With DFT (r2SCAN), we obtain for Ir3Os3Re [P63/m] a density of 22.37 g/cm3, a formation energy ΔE_cp relative to the most competing phases of 11 meV/atom, an energy of cohesion of 7.71 eV per atom and a density of states at the Fermi level of 0.70 per eV per atom.
Calculations on Ag2HfPd2 [Cmcm] with DFT (PBEsol) yield a density of 12.38 g/cm3, a formation energy ΔE_cp relative to the most competing phases of 42 meV/atom and a density of states at the Fermi level of 0.45 per eV per atom.
Calculations on BC7Na [Pmm2] with DFT (r2SCAN) yield a density of 1.94 g/cm3, a formation energy ΔE_cp relative to the most competing phases of 12 meV/atom and an energy of cohesion of 6.83 eV per atom.
Calculations on AuBi5Cu6P12Se36 [C2] with r²SCAN+D4 yield a density of 5.37 g/cm3 and a formation energy ΔE_cp relative to the most competing phases of 19 meV/atom.